DFT results

Formula, Space group, System, Theory, Remark, Result
gaseous P(NH2)⁻, -, anion of: amidophosphorus, ωB97M-V//ωB97X-D3(BJ), -, 2S+1 (ground state) 2
monoclinic HfO2, P21/c, "C on O's site next to Si on Hf's site, charge +1, spin 1/2, on the O site with 4 Hf at a mean 2.20 Å, about C1 symmetry, nucleus: Si with 3 O at 1.64 to 1.67 Å and 1 C at 1.85 Å, part of the defect, 1.85 Å from the atom with the most spin", DFT-HSE06, this charge is never the stable one, Voronoi spin population of the atom 0.024 electrons; spin-up minus spin-down s occupation in the atom's PAW sphere -0.004 electrons; local p-channel spin population (PAW-sphere projection) 0.001 electrons; d-orbital spin population in the atom's PAW sphere 0.009 electrons
CNC(CH2)NC* → CH2CNC* + CN* on Rh(111), -, -, optB88-vdW//rev-vdW-DF2, the same calculation in rev-vdW-DF2 missed its lab check, transition-state energy relative to the adsorbed reactant 1.32 eV
gaseous FeBr2(CO), -, name: dibromo(carbonyl)iron, ωB97M-V//ωB97X-D3(BJ), -, 2S+1 (ground state) 5
cobalt disilicide (CoSi2), Fm-3m, "free-standing 0.92 nm thick (111) film, 9 atomic planes, Si termination top and bottom, bulk-truncated d_12(Si–Co) = 0.77 Å, 300 K, I ∥ [10-1]", RPBE on rescaled r²SCAN geometries, not checked against measurements, G_ball/W 11.5 G₀/nm; area-normalized ballistic conductance 0.956 ×10¹⁵ S/m²; ballistic conductance per unit area relative to bulk 1.22; conductivity relative to bulk at the same constant relaxation time 0.747
amorphous Si3N4 with 4.3 NH2 and 4.3 NH per nm², -, "reaction [C4H11N]* + MoCl5 → [C4H11N]·MoCl5 at a full inhibitor layer of butylamine (bound by BuNH2 → C4H11N*; 1.7 per nm²), 1.16 nm² cell, gas at 10 Pa", transition-state theory on r²SCAN+rVV10, not checked against measurements; an unconfirmed saddle; its edge-sharing tetrahedra may be unusually reactive; one patch of a glass that a learned potential made; the slab has a lower form; with estimated vibrations, "log10 A (s⁻¹), reaction from the adsorbed state, 400 °C 13.2; base-10 logarithm of the unimolecular rate constant from the adsorbed state in s⁻¹ at 400 °C 1.6"
gaseous YCl3(OMe2), -, name: trichloro(dimethyl ether)yttrium, binary-encounter-Bethe (BEB) theory on Hartree-Fock orbitals with an ωB97M-V threshold, not checked against measurements; Hartree-Fock's electronic state may differ from DFT's, total cross section for ionization by electron impact at 100 eV 19.1 Å²; total cross section for ionization by electron impact at 200 eV 15.2 Å²; total cross section for ionization by electron impact at 500 eV 8.87 Å²; total cross section for ionization by electron impact at 1000 eV 5.37 Å²
glassy InGaZnO4, -, "Zn atom (bonded to 4 O; 2.62 Å from the defect) at interstitial H (charge -1; as a hydroxyl; nearest metals Ga at 2.4 Å, Zn at 2.6 Å, In at 2.8 Å, Ga at 3.1 Å and Zn at 3.3 Å)", HSE06 on r²SCAN geometries, "such values missed their lab check; a learned potential made the glass; metals trap two of the electrons, and in HSE06 such forms are almost never as stable as charge +1; includes a lasting rearrangement of the glass", C_Q(⁶⁷Zn) 11.6 MHz
intermediate in the aqueous oxidation of the Ge-Si bond of Ge(SiH3)(OH)2-SiH3 (a cluster model of SiGe) by H2O2 with HCl, -, "3 further explicit waters, etchant at 1 mol/L, its parts already together, multistep oxidation; at this point: with the bond broken and nothing in its place", B3LYP-D4/C-PCM, -, Ge–Si(leaving group) distance 4.535 Å
gas-phase reaction cyclo[C(CH3)CH2CH2CHCHCH] → cyclo[C(CH2)CH2CHCHCHCH] + H2, -, -, ωB97M(2)//PBE0-D3(BJ), not checked against measurements, ΔH_298K of reaction 122.2 kJ mol⁻¹
Cu segregant at the Ta-terminated Ir(111)/WC-type TaN(0001) coincidence interface, -, "on the highest-compression Ir site, 1 solute per 1.02 nm², 16:13 surface-cell ratio, 13.9° in-plane rotation, TaN under 2.7% and 2.7% strain", DFT-r2SCAN, "not checked against measurements; an idealized interface, with no sites tried inside the TaN", "solute binding energy relative to a substitutional site in bulk Ir, negative if bound -0.27 eV"
adsorbed CNC(CH3)NC on Ni(111), -, -, rev-vdW-DF2, -, minimum bond length from adsorbed-species carbon to surface nickel 1.89 Å; longest carbon-nitrogen bond length in the adsorbate 1.34 Å; C–C bond distance in the adsorbate 1.49 Å; longest carbon-hydrogen bond length in the adsorbate 1.10 Å
tetragonal (P42/nmc) HfO2 co-doped with 6.25 at.% Sc and 6.25 at.% Ta (cation basis), -, "no applied stress, one SQS realization with cell contents Hf28Sc2Ta2O64", DFT-PBEsol, "not checked against measurements; the tetragonal cell is distorted, and is tetragonal only on average; the cell is held, and may deform if free; the atoms moved further after the cell was relaxed, which leaves some stress", average ion-clamped dielectric constant ε_∞ 5.21
amorphous indium gallium zinc oxide with an atomic ratio of In:Ga:Zn = 5:1:3, -, "In atom (bonded to 6 O at 2.04 to 2.41 Å) (the higher in coupling of 2 such), quenched sample no. 4, free of defects", HSE06 on r²SCAN geometries, "such values missed their lab check, which had only other elements; a learned potential made the glass", ¹¹⁵In C_Q 201 MHz
gaseous SiF4(NMe3), -, name: tetrafluoro(trimethylamine)silicon, ωB97X-D3(BJ), -, shortest Si–F bond length (central atom to ligand) 1.605 Å; longest Si–F distance from the central atom to a ligand 1.614 Å; d(Si–N) 2.108 Å; minimum F-Si-F angle 96 degrees; θ_max(F–Si–F) 119 degrees; minimum F-Si-N angle 84 degrees
gas-phase reaction WF5(NHMe) → WF5 + NHMe, -, -, PBE0-D3(BJ), -, "d_reactant(W-N), leaving ligand 1.924 Å; total Wiberg-Mayer bond order to the leaving ligand 1.13; inverse compliance constant of the breaking bond 421 N/m; net Bader charge on the leaving group in the reactant -0.27 e; unrelaxed electronic dissociation energy 421 kJ mol⁻¹"
pristine GaN(10-10), -, "O atom (in Cl2MoO2; bonded to Mo, and to Ga of the surface) of reacted MoO2Cl2 (split into ClMoO2 (on Ga and N) and Cl (on Ga)), at a coverage of 1.01/nm²", r²SCAN ΔSCF on r²SCAN+rVV10 geometries, "not checked against measurements; other products may be lower; less sure, as electrons probably drifted into a level that the hole pulls down", O 1s core-electron binding energy shift (ΔCEBE) relative to O bound to Mo in an isolated MoO2Cl2 molecule -2.23 eV; screening term in ΔE_B(O 1s) relative to Mo-bound O in MoO2Cl2(g) -1.75 eV
t-phase Hf0.5Zr0.5O2 (P42/nmc) with 3.12% Mg (cation-site basis) and 1.56% compensating O vacancies (O-site basis), -, "epitaxially strained to the (111) plane of the polar phase at -3% biaxial strain, in its own lowest-energy orientation, single Zr16Hf15MgO63 SQS", r²SCAN+rVV10, "the tetragonal cell is distorted, and is tetragonal only on average", effective coordination number of magnesium 4.5; mean bond length around Mg 2.040 Å; effective coordination number of hafnium 6.3; mean bond length around Hf 2.113 Å; effective coordination number of zirconium 6.4; mean bond length around Zr 2.137 Å
N on O's site in amorphous In-Zn oxide (In:Zn = 1:3), -, "Fermi level at the conduction band minimum, against ½N2 and ½O2", DFT-r2SCAN, "a learned potential made the glass; not checked against measurements, and a related check on crystals missed; a single hole may be bound too weakly", site-to-site standard deviation of the formation energy in charge state 0 0.15 eV
amorphous indium gallium zinc oxide with an atomic ratio of In:Ga:Zn = 3:1:2, -, "Zn atom (neighbours O at 2.02, 2.06, 2.09, 2.17 and 2.19 Å; H at 1.92 Å; nearest metal Ga at 2.84 Å; 1.92 Å from the defect) at interstitial H (charge 0; as H on metal; nearest metals Zn at 1.9 Å, In at 2.0 Å, Ga at 2.6 Å, In at 2.9 Å and Zn at 3.0 Å)", LAK on r²SCAN geometries, a learned potential made the glass; the structure isn't a minimum in HSE06; the isotropic part lacks core polarization; this form is never the stable one in HSE06, A_iso(⁶⁷Zn) -32.6 MHz; smallest-magnitude principal value of the ⁶⁷Zn hyperfine tensor -21.4 MHz; intermediate-magnitude principal value of the ⁶⁷Zn hyperfine tensor -32.8 MHz; ⁶⁷Zn HFC tensor principal value of greatest magnitude -43.6 MHz
the reaction Al(Cp)* → Al* + (Cp)* on Al-terminated Al3Ta(110), -, -, optB88-vdW//rev-vdW-DF2, the same calculation in rev-vdW-DF2 missed its lab check, "transition-state energy relative to the adsorbed reactant 0.37 eV; E_a,app (from the gas-phase reactant) -1.00 eV"
hydroxylated α-Al2O3(1-102) with terminal and bridging OH densities of 4.1 and 4.1 nm⁻², -, "band of the O-H stretch of hydrogen-bonded OH bonded to three Al (5 modes per cell), cell area 1.2 nm²", r²SCAN+rVV10, such values missed their lab check in r2SCAN+rVV10, mean harmonic wavenumber weighted by IR intensity 2858 cm^-1; harmonic frequency with H replaced by D 2090 cm^-1
dissociation of adsorbed CH2NH into adsorbed CHNH and H on Mo/N-terminated β-Mo2N(001), -, -, harmonic transition-state theory on rev-vdW-DF2, this method missed its lab check on barriers, log10 of the forward rate constant in s⁻¹ at 200 °C 9.7; log10 of the forward rate constant in s⁻¹ at 300 °C 10.3; log10 of the forward rate constant in s⁻¹ at 400 °C 10.8; log10 of the backward rate constant in site⁻¹ s⁻¹ at 300 °C and unit coverages 8.5; log10 of the reactive sticking probability at 300 °C 0.0
the gas-phase reaction Ta2I10 → 2 TaI5, -, -, optB88-vdW//PBE0-D3(BJ), not checked against measurements, reaction enthalpy for dissociation at 298 K 54.0 kJ mol⁻¹
amorphous indium gallium zinc oxide with an atomic ratio of In:Ga:Zn = 1:4:1, -, "O atom (bonded to 1 In and 2 Ga; 2.73 Å from the defect) at an O vacancy holding two H (charge 0; as two H on metals; the missing O was bonded to 1 In and 2 Ga; nearest metals Ga at 2.1 Å, Ga at 2.4 Å, In at 2.5 Å, Ga at 2.9 Å and Ga at 3.3 Å)", DFT-r2SCAN, not checked against measurements; a learned potential made the glass; with the core hole its sign may differ, "initial-state O 1s core-level binding energy shift relative to the O average in the defect-free film -0.08 eV; ΔE_B(O 1s, initial state) with respect to the same site in the defect-free cell -0.28 eV"
"bare Ge(100), with buckled dimers (p(2×2))", -, "surface Ge atom (bonded to 3 Ge, and to Cl of the adsorbate; 0.6 Å below the adsorbate-free surface's top heavy atom; one of 2 alike) beside the adsorbed product of the step HfCl4 → HfCl3* + Cl*, coverage 0.78 per nm²", r²SCAN ΔSCF on r²SCAN+rVV10 geometries, "its lab check passed, but had no case like this; a 3p hole stands in for the 3d one; the product may have lower forms", BE(Ge 3d5/2) relative to E_vac of the surface prior to adsorption (single-line experimental calibration) 34.14 eV; Ge 3d5/2 chemical shift referenced to the substrate's own Ge 3d5/2 line 0.34 eV; initial-state contribution to the Ge 3d5/2 core-level shift relative to the substrate peak 0.21 eV; core-hole screening contribution to the Ge 3d5/2 BE shift relative to the substrate signal 0.13 eV
"ZnO with 4.17% cation-site Be doping in the layered-hexagonal (h-BN-type) phase, layers held planar", -, "no applied stress, one SQS realization with cell contents Zn46Be2O48", HSE06 on r²SCAN+rVV10 geometries, not checked against measurements, ΔE vs. wurtzite (B4) 147.4 meV per formula unit
reaction Al(Me-amd)* → Al* + Me-amd* on Al-terminated θ-CuAl2(001) precovered with 8.2 N per nm², -, "1.46 nm² cell, Me-amd: N,N'-dimethylacetamidinate", harmonic transition-state theory on RPBE//rev-vdW-DF2, "the surface itself rearranges; the saddle has no imaginary mode on a rigid slab; the search may have missed a lower arrangement of the layer; may include a further rebuilding of the surface; the barrier may be too low, as DFT didn't follow the whole path; DFT didn't follow the whole path", log10 of the forward rate constant in s⁻¹ at 200 °C -9.2; log10 of the forward rate constant in s⁻¹ at 300 °C -5.8; log10 of the forward rate constant in s⁻¹ at 400 °C -3.4
the reaction cyclo[C(O)CH2CHCHCHCH2CH2CH]* + O* → cyclo[C(O)CH2CHCHCHCHCH2CH]* + OH* on Cu(111), -, -, rev-vdW-DF2, not checked against measurements, Δ_rE for separately adsorbed species -0.32 eV
the aqueous cleavage of the Ge-O bond of GeH3-OH by H2O2 (keeping its O-O bond), -, "3 further explicit waters, etchant at 1 mol/L, associative path", ωB97M-V/C-PCM//B3LYP-D4, "this method missed its lab check; no saddle was found, so a constrained structure stands in for it", Gibbs free energy change ΔG on going from the separated reactants to the second TS (Ge–O scission) at 25 °C 30.3 kJ mol⁻¹
layered hexagonal (held flat) GaN with Er on 8.33% of the cation sites, -, "stress-free, one quasi-random Ga44Er4N48 cell", DFT-PBEsol, not checked against measurements, a-axis length 3.367 Å; unit-cell edge c 4.706 Å
"process e⁻ + SnCl3(NC4H8) → SnCl3⁻ + NC4H8 (DEA, gas phase)", -, ligand: pyrrolidino, ωB97M-V//ωB97X-D3(BJ), not checked against measurements, reaction threshold energy from thermochemistry at 0 K -1.63 eV